Computed values

* hexagonal lanthana, F substituting for O complexed with Sr substituting for La, charge +1, spin 1/2, on the O site with 6 La at a mean 2.73 Å, about C1 symmetry, nucleus: La with 7 O at 2.31 to 2.83 Å, 2.83 Å from the atom with the most spin: DD-PBE0 on HSE06 geometries (remark: a lower, rearranged state exists; the isotropic part lacks core polarization) A$_{iso}$(¹³⁹La) -21.3 MHz, axial component T of the ¹³⁹La A-tensor (A∥ = a$_{iso}$ + 2T) 4.19 MHz
* ruthenium aluminide (Pm$\bar{3}$m, #221), C_i-N_i defect pair, CsCl type structure, 108-site supercell, 3.02 Å apart, sharing 2 host neighbours, C beside 2 Al and 4 Ru, N beside 2 Al and 4 Ru: r2SCAN (remark: not checked against measurements) binding energy E$_b$ (positive values indicate an attractive interaction) -0.123 eV
* W (Pm-3n), interstitial Ni: r2SCAN (remark: not checked against measurements) solution energy of Ni relative to bulk Ni 4.86 eV
* H at an interstitial site in amorphous In-Ga oxide (In:Ga = 2:1 at. ratio), mean across samples: DD-PBE0 + transition-state theory with r2SCAN prefactors (remark: a learned potential made the glass; the activation energy is too high, to judge by measurements) log10 D$_{eff}$ [cm²/s] (T = 100 °C, E$_F$ = CBM, trapping at q = -1) -18.6
* Rh (Fm-3m), randomly placed Cu atoms on Rh sites, 2.9 per 100 lattice sites, atoms at rest, averaged over directions: r2SCAN + Kubo-Greenwood on PBEsol geometries residual resistivity ρ$_0$ 7.4 μΩ cm, ρ$_{res}$/c (c = defect concentration) 2.6 μΩ cm per % of sites
* indium gallium oxide (amorphous, 3 In per 1 Ga), O atom (neighbours In at 2.03 Å (which has 4 O), In at 2.11 Å (5 O), In at 2.13 Å (6 O); 3.08 Å from the defect) at an O vacancy (charge +2; the missing O was bonded to 2 In and 1 Ga; nearest metals Ga at 2.0 Å, In at 2.5 Å, In at 3.0 Å, In at 3.2 Å and Ga at 3.4 Å): LAK ΔSCF on r2SCAN geometries (remark: not checked against measurements; a learned potential made the glass; includes a lasting rearrangement of the glass; without the cell's charged background, about 0.2 eV higher per unit of positive charge) E$_B$(O 1s) − ⟨E$_B$(O 1s, defect-free film)⟩ -0.38 eV
* the reaction AlH(CH3)2Cl* + NiCl* → Al(CH3)2Cl* + NiHCl* on Al-terminated NiAl(100): rev-vdW-DF2 (remark: this method puts whole depositions too far uphill; a bond is so stretched that an adsorbate may be little more than its pieces) surface reaction energy ΔE, each adsorbate in its own cell -0.27 eV
* β-Si3N4(0001) with 6.0 F and 6.0 NH per nm², etch step (*N)SiF3 + HF(g) + HF(g) → *NH + HF(g) + SiF4(g) (HF breaking the last Si-N back bond, with a second HF as the proton's relay; once the site has reacted with 2 HF), 1.50 nm² cell: r2SCAN+rVV10 N–H distance of the newly created bond at the product geometry 1.01 Å
* initially clean Cu(111) carrying 9.1 Cl per square nanometre, one impact of a neutral 35 eV Ar atom, incident along the surface normal, impact point 0.1 Å from the centre of the widest gap among the topmost atoms, path 0.09 Å from Cu at 0.5 Å below the top and 1.39 Å from Cu at 2.5 Å below the top, substrate at 0 K, snapshot at maximum force on the projectile: r2SCAN (remark: not checked against measurements; one trajectory, not a mean) potential energy relative to the slab at rest and the projectile at infinity 22.89 eV
* alpha-aluminum oxide (R$\bar{3}$c, #167), C substituting for Al complexed with an O vacancy defect, spin magnetic moments of 1 and 0 μB in charge states +2 and +1, respectively: HSE06 (remark: one charge is never the lowest (negative U)) mass-weighted structural difference ΔQ = (Σ m$_i$ ΔR_i²)^½ between charge states +2 and +1 4.76 amu^½ Å, largest shift in atomic position between the relaxed +2 and +1 charge states 1.05 Å
* surface reaction SiCl$_2$I$_2$_ads → SiCl$_2$I_ads + I_ads on CoSi$_2$(110), Co/Si termination: RPBE//rev-vdW-DF2 barrier height from the adsorbed reactant to the transition state 0.39 eV, transition-state energy relative to the gas-phase reactant 0.47 eV
* Si(111), with one CH3 on each top Si atom, N atom (in N2O; bonded to N, and to C of the surface) of reacted N2O (turned into CH3N2O (with CH3 from the slab, on Si)), coverage 0.87 per nm²: PBEsol ΔSCF on r2SCAN+rVV10 geometries (remark: other products may be lower; less sure, as electrons probably drifted into a level that the hole pulls down) E$_B$(N 1s) (adsorbate-free surface E$_{vac}$ = 0, calibrated to one experimental line) 403.47 eV
* a single Ta adatom on Al(100): r2SCAN+rVV10 (remark: a lower site may have been missed; the adatom is metastable, as it's lower once it enters or rearranges the surface; probably depends on the cell's size) ΔE for adatom–surface atom exchange -2.586 eV
* Ge(100)-(2×1), with one Br on each dimer atom, etch step Br2(g) → Br (on a further Ge) + Br (on the site's neighbour Ge and the site's own Ge), with the surface's Ge-Ge (the named bond) parted (the first reaction of Br2 near the Ge-Ge back bond of (*Ge)2(*GeBr)GeBr), 1.28 nm² cell: HSE06-D3(BJ)//r2SCAN+rVV10 (remark: r2SCAN+rVV10 missed its lab check on barriers; a higher saddle may lie on the way; another bond may react more easily) activation energy from the adsorbed state 1.22 eV, E(TS) − E(separated reactants) 0.92 eV, energy barrier for the reverse reaction 1.25 eV, largest energy rise from any state to a later one on the reaction profile (overall barrier) 1.22 eV
* α-cristobalite SiO2(101) with 4.9 single silanols per nm², band of the antisymmetric Si-O stretch of O bonded to two Si (one mode per cell) at the reacting site before the step O-SiMe3* + WF6 → O-WF5* + SiMe3F (earlier: SiMe3(NMe2) binds at O-H and loses NMe2 as HNMe2), 1.6 nm² cell: rev-vdW-DF2 (remark: not checked against measurements) infrared intensity per cell for polarization perpendicular to the surface 380 km/mol
* underdense amorphous InGaZnO$_4$ of density 5.53 g/cm³, O atom (bonded to 1 Ga and 3 Zn; to 1 Ga and 2 Zn without the defect; 3.42 Å from the defect) at an O vacancy holding one H (charge -1; as H on metal; the missing O was bonded to 1 Ga and 2 Zn; nearest metals Zn at 1.2 Å, Zn at 1.8 Å, Ga at 1.9 Å, Zn at 3.3 Å and Ga at 3.8 Å): HSE06 on r2SCAN geometries (remark: such values missed their lab check; a learned potential made the glass; it may ionize in a larger cell; metals trap two of the electrons, and in HSE06 such forms are almost never as stable as charge +1) ¹⁷O NMR quadrupolar coupling parameter C_Q -2.32 MHz
* interstitial hydrogen near the interface between HfO$_2$ and Ge(001), 1.2 Å into the Ge from interface 2, the lower (001) face of Ge against HfO2, bonded to 1 O at charge +1, bonded to 1 O at charge -1: TASK (remark: one site in one model; shallow levels aren't counted; includes a wider rearrangement of the stack; the H stays a proton, with its electrons on the stack's own atoms; its depth differs with its charge) equilibrium charge state at E$_F$ = E$_{VBM}$ of Ge 1 e, stable charge q with the Fermi energy at the bottom of the Ge conduction band -1 e
* hydroxylated wurtzite ZnO(0001) with a bridging OH density of 5.6 × 10¹⁴ cm⁻², N atom (in C8H21N2Sn; bonded to 2 C and Sn, and to Zn of the surface; one of 2 alike) of the adsorbed product of the step O-H* + Sn(tBu)(NMe2)3 → O-Sn(tBu)(NMe2)2* + HNMe2, adsorbed at an areal density of 0.92/nm²: r2SCAN on r2SCAN+rVV10 geometries (remark: the slab has an unscreened polarization field; the product may have lower forms) atoms-in-molecules (AIM) charge on N in the ground state -1.24 e, atoms-in-molecules (AIM) charge on N with the core vacancy present and its charge counted -1.19 e, core-hole-induced increase in the adsorbate's Bader electron count (overestimates CT) 0.28
* indium gallium oxide (amorphous, 1 In per 1 Ga), Ga atom (with a share of the trapped electrons; neighbours O at 1.91, 1.92 and 1.94 Å; nearest metal In at 2.69 Å; 1.72 Å from the defect) at an O vacancy holding one H (charge -1; as H on metal; the missing O was bonded to 3 In and 1 Ga; nearest metals In at 1.6 Å, Ga at 1.7 Å, In at 2.4 Å, In at 2.4 Å and Ga at 3.6 Å): HSE06 ΔSCF on r2SCAN geometries (remark: not checked against measurements; a learned potential made the glass; metals trap two of the electrons, and in HSE06 such forms are almost never as stable as charge +1; without the cell's charged background, about 0.2 eV higher per unit of positive charge) E$_B$(Ga 2p) − ⟨E$_B$(Ga 2p, defect-free film)⟩ 0.20 eV
* OH-terminated 4H-SiC(0001), one OH per outermost Si atom, ordered monolayer of the aminosilane C12H29NSi (O-H* + R-SiMe2(NMe2) → O-SiMe2R* + HNMe2, R = octyl), surface density 3.05 molecules per nm², 1 in each cell: rev-vdW-DF2 (remark: not checked against measurements; on the hexagonally stacked one of this polytype's two terraces) energy of reaction per attached molecule starting from the unfunctionalised substrate and the gas (negative if downhill) -0.65 eV, grafting energy per unit area from the vapour onto the ungrafted surface (negative = favourable) -2.0 eV/nm²
* cluster of 6 Bi atoms on the bare MgO(100) surface, lowest-energy 3D or upright configuration: r2SCAN+rVV10 shortest Bi-Bi bond length in the cluster 3.00 Å, shortest interatomic distance to O in the surface 3.20 Å, Σq_Bader over the cluster atoms -0.06 e, μ$_{spin}$(cluster), Hirshfeld 0.0 μB, metal–support adhesion energy of the whole cluster, with the free cluster held in its adsorbed shape (positive if bound) 1.16 eV
* amorphous InGaZnO_x (In/Ga/Zn molar ratio 4/1/1), O atom (bonded to 3 In at 2.08 to 2.13 Å), sample 7, generated by quenching, no defect introduced: LAK on r2SCAN geometries (remark: such values missed their lab check; a learned potential made the glass) ¹⁷O NMR quadrupolar coupling parameter C_Q 5.37 MHz
* cubic indium phosphide (F$\bar{4}$3m, #216), Mn substituting for In, charge -1, spin 5/2, about Td symmetry, nucleus: In with 4 P at 2.55 to 2.56 Å, 8.35 Å from the atom with the most spin, mean of 12 alike: DD-PBE0 on HSE06 geometries spin density integrated over the atom's Voronoi cell 0.001 electrons
* reaction Hf(CH3O)(MeCp)2(CH3)(NH)* → Hf(CH3O)(MeCp)2(NH)* + CH3* on Hf/N-terminated HfN(100): harmonic transition-state theory on r2SCAN+rVV10//rev-vdW-DF2 (remark: the same calculation in rev-vdW-DF2 missed its lab check on barriers) log10 of the rate constant of the forward reaction in s⁻¹ at 200 °C 8.6, log10 of the rate constant of the forward reaction in s⁻¹ at 300 °C 9.4, log10 of the rate constant of the forward reaction in s⁻¹ at 400 °C 9.9, 300 °C reverse rate constant per site at unit coverages, log10(k/s⁻¹) -1.9